DFT results

- copper (Cu) (Fm$\bar{3}$m), (111) cleavage through a layer of substitutional Al on Cu sites, 2.01 Al atoms/nm² (1 per 9 primitive surface cells), charge-neutral supercell, cleaved between atomic layers 2.06 Å apart: r²SCAN (remark: this method missed its lab check) relaxed ΔW$_{sep}$ per Al atom (bulk-to-surface E$_{seg}$, negative if embrittling) -0.19 eV, change in relaxed work of separation ΔW$_{sep}$/W$_{sep}$,0 relative to the pure crystal -2.0 %